Interstitial Si in zinc-blende BP [F-43m] was studied in r²SCAN, where its d_min(Si–B), q = 0 equals 1.87 Å. Within HSE, C-site Si in B4C [#8] (on the 2a site with 6 B neighbours at a mean 1.74 Å) is found to have a d_min(Si–B), q = 0 of 1.82 Å and an off-center displacement of Si (charge state 0) of 0.19 Å.